Ba₈In₈O₁₉ (space group Cm, #8) | r2SCAN | CBM In(s) fraction: 29.6 %